Calculated properties

| Crystal | Symmetry | Functional | Result |
|---|---|---|---|
| C$_9$H$_{11}$MnN$_9$O$_2$ | C2/c, #15 | r2SCAN+rVV10 | stiffness coefficient c$_{46}$ 0.2 GPa |
| RuSSe | Fdd2, #43 | r²SCAN | stiffness coefficient c$_{44}$ 72.8 GPa; stiffness coefficient c$_{55}$ 121 GPa; stiffness coefficient c$_{66}$ 119 GPa |